DFT results

According to r²SCAN+rVV10 on rev-vdW-DF2 geometries, an ordered monolayer of the phosphonic acid C8H19O3P (R-PO(OH)2 → RPO3H* + H*, R = octyl, H* on a surface anion) on adsorbate-free α-Al2O3(0001) (areal density 3.41 nm⁻², 2-molecule supercell) (remark: this kind of calculation missed its lab check; such changes were mostly too negative; protons moved, so the layer isn't quite the equation's product; includes a rearrangement of the surface) has a change in work function on coating (the step in the vacuum level, with no band bending) of 0.41 eV.
At the rev-vdW-DF2 level, an ordered monolayer of the thiol C12H26S (R-SH → RS* + ½ H2, R = dodecyl) on bare Cu(111) (3.64 molecules per nm², 1 per cell) (remark: this kind of calculation missed its lab check; without the metal adatoms that real thiolates bind; such changes were mostly too negative) shows a change in work function on coating of -1.01 eV.
At the rev-vdW-DF2 level, an ordered monolayer of the phosphonic acid C18H39O3P (R-PO(OH)2 → RPO3* + H2, R = octadecyl) on clean W(110) single-crystal surface (areal density 3.54 nm⁻², 1-molecule supercell) (remark: this kind of calculation missed its lab check; such changes were mostly too negative) shows a change in work function on coating of -1.61 eV.
According to optB88-vdW on rev-vdW-DF2 geometries, an ordered monolayer of the alkyne C8H6 (R-C≡CH → RCC* + ½ H2, R = phenyl) on clean Mo(110) single-crystal surface (areal density 3.58 nm⁻², 1-molecule supercell) (remark: this kind of calculation missed its lab check; such changes were mostly too negative; noisy by about 0.05 eV) has a change in work function on coating of -0.70 eV.